r2SCAN gives monoclinic HfO2, space group P21/c, doped with terbium (12.5% of cation sites) and containing 3.12% compensating oxygen vacancies (stress-free, Hf28Tb4O62 SQS supercell, one configuration) (remark: not checked against measurements) an E − E_Pca2_1 of -32.9 meV per formula unit.

ωB97M-V//r²SCAN+rVV10 gives AsH3 adsorbed on a bare GaN(10-10) slab (adsorbed as the whole molecule, 1.01 per square nanometre) (remark: not checked against measurements) an Ead (negative values indicate attraction to the surface) of -0.86 eV.

HSE06 gives interstitial H near the interface of monoclinic ZrO2(001) on amorphous SiO2 (6.8 Å into the amorphous SiO2 from interface 2, bonded to 1 O at charge +1, bonded to 1 Si at charge -1, Fermi level at the VBM of monoclinic ZrO2, against H2 molecules) (remark: one site in one model; its depth differs with its charge; not checked against measurements) a formation energy, charge state +1 of -2.59 eV.

rev-vdW-DF2//r²SCAN+rVV10 predicts that the removal of one surface atom as SiF4(g) on 4H-SiC(000-1) surface with every top-layer C capped by one H, after 9.2 H per nm² are exchanged for F (periodic surface cell, 0.98 nm² in area) (remark: not checked against measurements; a rebuilt layer, which a real surface needn't reach; an upper bound; its electronic state is in doubt; on the hexagonally stacked one of this polytype's two terraces; this coverage is unstable against its neighbours, or a lower structure was missed) has an energy cost of removal at the easiest site found, with any ligands abstracted from the surface of 8.50 eV.

RPBE//rev-vdW-DF2 predicts that H2 on Ir(111) with 7.8 preadsorbed Cl atoms per nm² (slab area 1.03 × 10⁻¹⁴ cm² per cell) (remark: the same calculation in rev-vdW-DF2 missed its lab check on clean surfaces; the search may have missed a lower arrangement of the layer) has an adsorption energy, with more negative values meaning stronger binding of 0.08 eV.

PBEsol on HSE06 geometries gives C on B's site next to C on N's site in h-BN (P63/mmc) (at the measured lattice, charge +1, spin 1/2, about C2v symmetry, nucleus: B with 3 N at 1.43 to 1.48 Å, 3.78 Å from the atom with the most spin, mean of 2 alike) an a_iso(¹¹B) of -2.76 MHz, a dipolar hyperfine coupling T of ¹¹B (A∥ = a_iso + 2T) of 0.46 MHz, an e²qQ/h for ¹¹B of 3.35 MHz and a ∫(ρ↑ − ρ↓) dV over the atom's Voronoi cell of 0.000 electrons.

PBEsol on rescaled r²SCAN geometries gives a free-standing 0.23 nm thick (100) film of HfN (Fm-3m) (1 atomic layer, 300 K, current along [001]) (remark: not checked against measurements; functionals differ widely on its moments) a Sharvin conductance per unit width of 4.14 G₀/nm, a ballistic electrical conductance divided by cross-section area of 1.43 ×10¹⁵ S/m², a ballistic conductance per unit area normalised by its bulk value of 1.33 and a bulk-normalized conductivity (CRTA, same τ as bulk) of 0.672.

HSE06 predicts that a pair made of an Al substitutional on Zr and an Al substitutional on Zr in monoclinic ZrO2 (P21/c) (most stable configuration of each charge state) (remark: its two charges lie on unlike sites or axes; not checked against measurements) has an ε(0/2-) − Ev of 1.85 eV, a pressure coefficient of the (0/-2) transition level relative to the valence band maximum of 6 meV/GPa and a pressure coefficient of the depth of the (0/-2) charge transition level below the conduction band edge of -9 meV/GPa.

rev-vdW-DF2 gives the band of the Hf-Cl stretch of Cl bonded to Hf (the higher in wavenumber of 2 such; one mode per cell) at the reacting site after the step O-HfCl3* + MeOH → O-HfCl2(OMe)* + HCl (earlier: HfCl4 binds at O-H and loses Cl as HCl) on alpha-cristobalite SiO2 (101) surface carrying 4.9 × 10¹⁴ single silanols/cm² (computational cell 1.6 nm² in area) (remark: such values missed their lab check in r2SCAN+rVV10; the product may have lower forms; less sure, as it couples to atoms that were held) a harmonic wavenumber of 360 1/cm.

HSE06 ΔSCF on r²SCAN geometries gives a Ga atom (with a share of the trapped electrons; neighbours O at 1.91, 1.91 and 1.92 Å; nearest metal Zn at 2.48 Å; 1.78 Å from the defect) at an O vacancy holding one H (charge -1; as H on metal; the missing O was bonded to 2 Ga and 2 Zn; nearest metals Zn at 1.6 Å, Ga at 1.8 Å, Ga at 2.1 Å, Zn at 2.2 Å and Ga at 3.2 Å) in amorphous Ga-Zn oxide (Ga:Zn = 5:1) (remark: not checked against measurements; a learned potential made the glass; metals trap two of the electrons; without the cell's charged background, about 0.2 eV higher per unit of positive charge) a Ga 2p core-level binding energy shift relative to the Ga average in the defect-free film of -1.00 eV.

DD-r²SCAN predicts that Hf on Al's site next to Li on Al's site in wurtzite AlN (P63mc) (in its lowest form at each charge) (remark: not checked against measurements) has an ε(0/-) − Ev of 1.83 eV, a pressure coefficient of the (0/-1) transition level relative to the valence band maximum of -4 meV/GPa and a pressure coefficient of the depth of the (0/-1) charge transition level below the conduction band edge of 48 meV/GPa.

HSE06 predicts that a pair made of a N substitutional on O and an In substitutional on Sn in tetragonal rutile SnO2 (charge +3, spin 1/2, about C1 symmetry, nucleus: O with 1 N at 1.36 Å and 2 Sn at 2.24 Å, 1.36 Å from the atom with the most spin) has an integrated p spin density inside the atomic PAW sphere of 0.057 electrons.

PBEsol on HSE06 geometries gives a Sc substitutional on Si in β-Si3N4 (P63/m) (charge 0, spin 1/2, about Cs symmetry, nucleus: N with 2 Si at 1.74 Å and 1 Sc at 2.06 Å, with the most spin) an a_iso(¹⁴N) of 10.6 MHz, a ¹⁴N dipolar HFCC A_dip (A∥ = A_iso + 2A_dip) of 21.0 MHz, a CQ(¹⁴N) of 2.51 MHz and a ∫(ρ↑ − ρ↓) dV over the atom's Voronoi cell of 0.435 electrons.

HSE06 ΔSCF on r²SCAN geometries predicts that an In atom (with a share of the trapped electrons; neighbours O at 2.15, 2.20, 2.33 and 2.34 Å; nearest metal Ga at 2.62 Å; 2.82 Å from the defect) at interstitial H (charge -1; as a hydroxyl; nearest metals Ga at 2.3 Å, Ga at 2.7 Å, Ga at 2.7 Å, Ga at 2.7 Å and In at 2.8 Å) in In-Ga-O in the amorphous phase (In:Ga at. ratio 1:5) (remark: not checked against measurements; a learned potential made the glass; metals trap two of the electrons, and in HSE06 such forms are almost never as stable as charge +1; includes a lasting rearrangement of the glass; without the cell's charged background, about 0.2 eV higher per unit of positive charge) has an In 3d core-level binding energy shift relative to the In average in the defect-free film of -0.31 eV.

DD-r²SCAN predicts that a pair made of an O vacancy and an Al substitutional on Hf in baddeleyite-type HfO2 (O site in a shell of 3 Hf, mean radius 2.08 Å, charge states 0 and -1 with net moments of 1 μB and 0 μB respectively, the -1 state being metastable) (remark: the host also self-traps holes; such values missed their lab check) has a free-to-bound emission linewidth at 0 K (hole capture in charge state -1) of 0.50 eV.

ωB97M-V//r²SCAN+rVV10 gives the reaction Sc* + 3 CH3COOH(g) → Sc vacancy holding 3 H + Sc(CH3COO)3(g) at a top Sc atom (originally bonded to 5 O) on bare bixbyite Sc2O3(111) (1.67 nm² cell) (remark: r2SCAN+rVV10 missed its lab check on which materials etch) an overall reaction energy per atom removed of -0.71 eV.

r²SCAN+rVV10 gives an F atom (in F4W; bonded to W, and to Co of the surface; one of 2 alike) of the adsorbed product of the step WF5* → WF4* + F* (earlier: WF6 dissociates at its bond to F) on clean Co(0001) (adsorption density 1.19 nm⁻²) (remark: the product may have lower forms) a F-W bond distance of 1.91 Å, a distance from adsorbate F to the bonded surface Co atom of 2.21 Å and a z − z(top heavy atom of the adsorbate-free surface) of 2.3 Å.

r²SCAN+rVV10 predicts that the band of the bend of GeH bonded to three Si (2 modes per cell) at the reacting site before the step Cl* + H* → HCl(g) (at the two atoms of one dimer (Si-Cl and Ge-H)) on otherwise clean Si(001)-2×1 (2.4 nm² cell) has an ω_harm for an E-field along the surface normal of 563 1/cm and a harmonic vibrational frequency (E ∥ surface) of 557 1/cm.

HISS predicts that substitutional C on an O site near the amorphous HfO2/amorphous In3GaZn2O8 interface (at a depth of 0.5 Å in amorphous In3GaZn2O8 from interface 1) (remark: one site in one model; the glass itself may hold the carrier; the defect moves or rebonds away from this site; includes a wider rearrangement of the stack; the same calculation in HSE06 missed its lab check) has a Fermi level above the amorphous In3GaZn2O8 VBM at which charge states +6 and +2 have equal formation energy of 3.01 eV.

DD-PBE0 on HSE06 geometries predicts that an Ir substitutional on Ti in antiferrodistortive TiSrO3 (charge +1, spin 1, about C1 symmetry, nucleus: O with 1 Ir at 1.88 Å, 1 Ti at 2.13 Å and 2 Sr at 2.68 to 2.69 Å, 1.88 Å from the atom with the most spin) (remark: some of the distortion may be the host's own) has a ¹⁷O Fermi contact term of -8.21 MHz, a ¹⁷O anisotropic hfi parameter (A∥ − a)/2 of 11.3 MHz, a ¹⁷O CQ of -3.90 MHz and a ∫(ρ↑ − ρ↓) dV over the atom's Voronoi cell of 0.274 electrons.

ωB97M(2) with measured sublimation enthalpies predicts that the reaction 2 WOCl4(g) + 3/2 Si2H6(g) → W(s) + WO2Cl2(g) + 3 SiCl2(g) + 9/2 H2(g) (remark: the same calculation in ωB97M-V missed its lab check) has a reaction enthalpy at 298 K of 0.79 eV.

r²SCAN on r²SCAN+rVV10 geometries predicts that a Mo atom (bonded to 2 O and 2 Cl, and to Pd of the surface) of intact adsorbed MoO2Cl2 on clean Pd(111) (adsorption density 0.95 nm⁻²) (remark: at best metastable, as a reacted form is lower) has a Bader atomic charge q(Mo) in the electronic ground state of 2.23 e, a Q_Bader of Mo (final state, incl. core-hole charge) of 1.78 e and a gain in QTAIM electron population of the adsorbate due to the core hole (exaggerates the charge transfer) of 1.15.

optB88-vdW on rev-vdW-DF2 geometries predicts that an ordered monolayer of the carboxylic acid C19H38O2 (R-COOH → RCOO* + ½ H2, R = octadecyl) on clean Nb(110) (remark: this kind of calculation missed its lab check; at one density or more, a carboxylate has bent over, and binds through its carbon too) has an optimal packing density among 3.72, 4.34 and 5.21 (lowest energy per molecule) of 3.72 molecules/nm².

r2SCAN gives a Zn atom (bonded to 4 O; 3.88 Å from the defect) at an O vacancy holding two H (charge 0; as two H on metals; the missing O was bonded to 3 In and 1 Zn; nearest metals Zn at 1.9 Å, In at 2.1 Å, In at 2.2 Å, In at 2.8 Å and In at 3.0 Å) in In-Zn-O in the amorphous phase (In:Zn at. ratio 1:1) (remark: not checked against measurements; a learned potential made the glass; with the core hole its sign may differ) a Zn 1s binding energy shift in the initial-state approximation, relative to the Zn mean in the pristine film of 0.00 eV and a ΔEB(Zn 1s, initial state) with respect to the same site in the defect-free cell of -0.07 eV.

rev-vdW-DF2 predicts that Si2Cl6 adsorbed on the Si-terminated (111) face of C54-type TiSi2 after preadsorption of 5.1 I atoms per nm² (slab area 1.36 × 10⁻¹⁴ cm² per cell) has a Cl–Si bond length in the adsorbate of 2.05 Å and a Si–Si bond length in the adsorbate of 2.34 Å.

r²SCAN molecular dynamics gives one impact of a neutral 35 eV Ar atom on bare amorphous Al2O3 (incident along the normal, aimed at a point 0.1 Å from the middle of the widest gap between the top atoms, on a line that passes 0.60 Å from O 1.6 Å below the top and 1.78 Å from Al 1.7 Å below the top, slab at 0 K, depths below the host's highest atom, negative above it) (remark: one trajectory, not a mean; a learned potential made the glass) a PE gain (t = 32.8 fs) of 14.67 eV, a PE gain (t = 45.5 fs) of 19.12 eV, a PE gain (t = 101.2 fs) of 21.43 eV, a PE gain (t = 148.7 fs) of 18.12 eV, a PE gain (t = 202.8 fs) of 14.65 eV and a PE gain (t = 237.3 fs) of 14.62 eV.

r²SCAN with a full core hole predicts that an O atom (of a hydroxyl; neighbours In at 2.14 Å (which has 5 O), In at 2.27 Å (6 O), In at 2.42 Å (6 O); H at 1.015 Å; 1.02 Å from the defect) at interstitial H (charge +1; as a hydroxyl; nearest metals In at 2.5 Å, In at 2.6 Å, In at 2.7 Å, In at 2.8 Å and In at 2.9 Å) in amorphous In2O3 (1 eV broadening, energy scale calibrated to ZnO's measured peak) (remark: such values missed their lab check; a learned potential made the glass) has a X-ray absorption onset E_onset at the O K edge (0.25 Mb criterion) of 533.17 eV, an intensity-weighted mean energy of the O K-edge absorption (528–548 eV) of 539.08 eV, an O K-edge XAS peak position (1st of 2 peaks) of 534.9 eV and a photon energy of O K-edge absorption peak 2 of 2 of 538.6 eV.

r²SCAN+rVV10 gives a surface O atom (bonded to 4 La; 3.4 Å below the adsorbate-free surface's top heavy atom) beside reacted ClF3 (split into ClF2 (on La) and F (on La)) on hexagonal La2O3(0001) hydroxylated to 10.0 OH groups/nm² (adsorption density 0.83 nm⁻²) (remark: one of several forms of this termination; the surface is metastable, as it has a lower form; other products may be lower) a shortest O–La bond length of 2.41 Å and a largest bonded O–La distance of 2.84 Å.

HSE06 predicts that Al on Mg's site next to interstitial H in MgO (Fm-3m) (charge +1, spin 1/2, about Cs symmetry, nucleus: O with 1 H at 1.97 Å and 6 Mg at 2.06 to 2.18 Å, 1.97 Å from the atom with the most spin) (remark: this charge is never the stable one) has a ¹⁷O Fermi contact term of -68.5 MHz, a ¹⁷O anisotropic hfi parameter (A∥ − a)/2 of -16.5 MHz, a ¹⁷O CQ of -0.35 MHz, a η_EFG of 0.06, a ∫(ρ↑ − ρ↓) dV over the atom's Voronoi cell of 0.097 electrons and a s-orbital spin population in the atom's PAW sphere of 0.008 electrons.

r²SCAN+rVV10 gives the etch step (*Si)2(*SiF)GeF + HF(g) → (*Si)2GeF2 + *SiHF (HF breaking the Ge-Si dimer bond) on 2×1-reconstructed Si0.5Ge0.5(100) surface, one F per dimer atom (site with one Ge atom initially bonded to one F (1.74 Å) and three Si (2.40, 2.41, 2.46 Å), 1.22 nm² surface cell) (remark: this method missed its lab check on barriers; one random arrangement of the alloy) a barrier height measured from the adsorbed state of 1.69 eV.

harmonic transition-state theory on r²SCAN+rVV10//rev-vdW-DF2 gives the reaction Si3H8* → SiH3SiH2* + SiH3* on Si-terminated PtSi(011) (axes b < a < c) precovered with 15.8 Si per nm² (slab area 1.58 × 10⁻¹⁴ cm² per cell) (remark: the same calculation in rev-vdW-DF2 missed its lab check on clean surfaces' barriers; the search may have missed a lower arrangement of the layer) a log10 of the rate constant of the forward reaction in s⁻¹ at 200 °C of 0.5, a log10 of the rate constant of the forward reaction in s⁻¹ at 300 °C of 2.6, a log10 of the rate constant of the forward reaction in s⁻¹ at 400 °C of 4.0 and a common logarithm of the reaction probability per molecule striking the surface from the gas at 300 °C of -9.4.

r²SCAN+rVV10 on r²SCAN geometries gives an additional Ta atom in organosilicate glass (SiCOH) with a 25% fraction of CH2 bridging groups (charge state 0, averaged over cells) (remark: not checked against measurements; the glass is a bond-switching model; a lower path may be missing) an Em (10 Å, from lowest-energy site) of 3.41 eV.